Simulation summary

| compound | case | theory | remark | result |
|---|---|---|---|---|
| non-crystalline SiO<sub>2</sub> with free OH at an areal density of 1.4 nm⁻² | etch step (*O)3Si(OH) + HCl(g) → (*O)3SiCl + H2O(g) (HCl replacing OH), at the silicon atom originally bound to oxygen at 1.62, 1.63, 1.65 and 1.66 Å, with the 1.62 Å bond being cleaved, 1.45 nm² slab model | transition-state theory on HSE06-D3(BJ)//r2SCAN+rVV10 with a ωB97M-V cluster correction | r2SCAN+rVV10 missed its lab check on barriers; one patch of a glass that a learned potential made; one site of one small amorphous model; the surface is metastable, as it has a lower form | log10 of the rate of passage through the TS in s⁻¹ per free site from the gas-phase reactant at 1 Torr and 25 °C -12.1; log10 of the rate of passage through the TS in s⁻¹ per free site from the gas-phase reactant at 1 Torr and 250 °C -5.9; log10 of the rate of passage through the TS in s⁻¹ per free site from the gas-phase reactant at 1 Torr and 600 °C -2.5; log10 of the rate constant in s⁻¹ for passage from the adsorbed state through the TS at 25 °C -8.3; log10 of the rate constant in s⁻¹ for passage from the adsorbed state through the TS at 250 °C 0.3; log10 of the rate constant in s⁻¹ for passage from the adsorbed state through the TS at 600 °C 4.7 |
| Si(111) with every top Si atom bearing a single H | etch step Br2(g) → Br (on a further H) + Br (on a further Si), with the surface's Si-Si and Si-H parted, which frees HBr (the first reaction of Br2 near the Si-Si back bond of (*Si)2SiBr2; once the site has reacted with 1 HBr), simulation cell with a 1.15 nm² cross-section parallel to the surface | transition-state theory on rev-vdW-DF2//r2SCAN+rVV10 | r2SCAN+rVV10 missed its lab check on barriers; another bond may react more easily | lg(r/s⁻¹) per free surface site at 25 °C, starting from the gas at a pressure of 1 Torr -4.1; lg(r/s⁻¹) per free surface site at 250 °C, starting from the gas at a pressure of 1 Torr -1.6; lg(r/s⁻¹) per free surface site at 600 °C, starting from the gas at a pressure of 1 Torr -0.1; lg(k/s⁻¹) at 25 °C, reactant already adsorbed -0.1; lg(k/s⁻¹) at 250 °C, reactant already adsorbed 5.1; lg(k/s⁻¹) at 600 °C, reactant already adsorbed 7.9 |
| Si0.5Ge0.5(100)-(2×1), with one H on each dimer atom | etch step (*Ge)2(*SiH)GeH + Cl2(g) → (*Ge)2GeHCl + *SiHCl (Cl2 breaking the Ge-Si dimer bond), 1.22 nm² cell | transition-state theory on HSE06-D3(BJ)//r2SCAN+rVV10 | r2SCAN+rVV10 missed its lab check on barriers; a lower path may exist; one random arrangement of the alloy | lg(r/s⁻¹) per free surface site at 25 °C, starting from the gas at a pressure of 1 Torr -1.8; lg(r/s⁻¹) per free surface site at 250 °C, starting from the gas at a pressure of 1 Torr 0.3; lg(r/s⁻¹) per free surface site at 600 °C, starting from the gas at a pressure of 1 Torr 1.5; lg(k/s⁻¹) at 25 °C, reactant already adsorbed 4.3; lg(k/s⁻¹) at 250 °C, reactant already adsorbed 7.8; lg(k/s⁻¹) at 600 °C, reactant already adsorbed 9.7 |
| bare Si<sub>0.25</sub>Ge<sub>0.75</sub>(001)-2×1 surface | reaction SiH4(g) → SiH3* + H* (dissociative adsorption) at the two atoms of one dimer (bare Si and bare Si), cell cross-section 2.51 nm² parallel to the surface | transition-state theory on RPBE//r2SCAN+rVV10 | r2SCAN+rVV10 missed its lab check on barriers; one random arrangement of the alloy | log rate (base 10, s⁻¹ per free site) with the gas at 1 Torr as the initial state, at 300 °C -1.0; log rate (base 10, s⁻¹ per free site) with the gas at 1 Torr as the initial state, at 400 °C -0.4; log rate (base 10, s⁻¹ per free site) with the gas at 1 Torr as the initial state, at 500 °C 0.0 |
| otherwise hydrogen-terminated Ge(001) 2x1 surface | reaction AsH3(g) → AsH2* + H* (dissociative adsorption) at the two atoms of one dimer (bare Ge and bare Ge), cell cross-section 2.56 nm² parallel to the surface | transition-state theory on HSE06-D3(BJ)//r2SCAN+rVV10 | r2SCAN+rVV10 missed its lab check on barriers | log rate (base 10, s⁻¹ per free site) with the gas at 1 Torr as the initial state, at 300 °C 3.9; log rate (base 10, s⁻¹ per free site) with the gas at 1 Torr as the initial state, at 400 °C 3.7; log rate (base 10, s⁻¹ per free site) with the gas at 1 Torr as the initial state, at 500 °C 3.5; common logarithm of the rate constant in s⁻¹ for the adsorbed reactant to cross the barrier at 300 °C 6.8; common logarithm of the rate constant in s⁻¹ for the adsorbed reactant to cross the barrier at 400 °C 7.7; common logarithm of the rate constant in s⁻¹ for the adsorbed reactant to cross the barrier at 500 °C 8.3 |
| (0001) surface of β-Si<sub>3</sub>N<sub>4</sub> terminated by NH<sub>2</sub> (6.0 nm⁻²) and NH (6.0 nm⁻²) | etch step (*N)2(*NH)Si(OH) + H2O(g) → (*N)2Si(OH)2···*NH2 (H2O adding across the Si-N back bond (to *NH)), computational cell spanning 1.50 nm² in the surface plane | transition-state theory on r2SCAN+rVV10 | this method missed its lab check on barriers | log10 of the rate of passage through the TS in s⁻¹ per free site from the gas-phase reactant at 1 Torr and 25 °C -22.7; log10 of the rate of passage through the TS in s⁻¹ per free site from the gas-phase reactant at 1 Torr and 250 °C -12.1; log10 of the rate of passage through the TS in s⁻¹ per free site from the gas-phase reactant at 1 Torr and 600 °C -6.4; log10 of the rate constant in s⁻¹ for passage from the adsorbed state through the TS at 25 °C -21.2; log10 of the rate constant in s⁻¹ for passage from the adsorbed state through the TS at 250 °C -7.1; log10 of the rate constant in s⁻¹ for passage from the adsorbed state through the TS at 600 °C 0.3 |
| GaP(001)-2×2:H | reaction PH3(g) + H* → PH2* + H2(g) (exchange with a surface group; the molecule's H atom bonds to the surface group's H atom, and the rest of the molecule stays on the surface) at a surface P atom, each dimer carrying one hydrogen atom, supercell area 1.18 nm² | transition-state theory on HSE06-D3(BJ)//r2SCAN+rVV10 | not checked against measurements | log rate (base 10, s⁻¹ per free site) with the gas at 1 Torr as the initial state, at 400 °C -9.8; log rate (base 10, s⁻¹ per free site) with the gas at 1 Torr as the initial state, at 550 °C -7.6; log rate (base 10, s⁻¹ per free site) with the gas at 1 Torr as the initial state, at 700 °C -6.0; common logarithm of the rate constant in s⁻¹ for the adsorbed reactant to cross the barrier at 400 °C -3.4; common logarithm of the rate constant in s⁻¹ for the adsorbed reactant to cross the barrier at 550 °C -0.8; common logarithm of the rate constant in s⁻¹ for the adsorbed reactant to cross the barrier at 700 °C 1.1 |